DFT results

The (010) surface of TaCaBa2O6 (C2/m, monoclinic) (slab thickness = 8.9 Å) was studied in HISS, where its density of states N(E) averaged over approximately EF ± 0.2 eV equals 0.439 states/eV per atom.

Within r²SCAN, PbHgMgSiP4 (I-4, tetragonal) is found to have an average volume per atom of 24 Å^3/atom.

Within PBEsol, a neutral B_i center in Cu2Fe2La3Si4 (Immm, orthorhombic) (cell size N_atoms = 33) is found to have a density of states N(E) averaged over approximately EF ± 0.4 eV of 0.659 states/eV per atom.

Within r²SCAN, a neutral V_C center (next to 1 Mo and 3 Ti) in Mo2TiSiC4 (P3m1, trigonal) (cell size N_atoms = 32) (remark: doubtful: the cell, or its vacuum, may be too small for this result) is found to have an average outward relaxation of the first-neighbor shell around the defect of 0.011 Å and a largest displacement of a host atom of 0.589 Å.